Simulation summary

formula & symmetry & case & method & remark & isotropic part of the ⁹³Nb hyperfine tensor [MHz] \\
\hline
monoclinic hafnium oxide & P2$_{1}$/c & La$_{\mathrm{Hf}}$-Nb$_{\mathrm{Hf}}$ associate, charge -1, spin 1/2, about C1 symmetry, nucleus: Nb with 7 O at 1.97 to 2.27 Å, part of the defect and with the most spin & DD-PBE0 on HSE06 geometries & transition-metal guests' couplings missed their lab check; much of the isotropic part may be the PAW potential's error; the PAW potential put a test molecule's isotropic part far off; the orbital term is left out, and may be large & -248 \\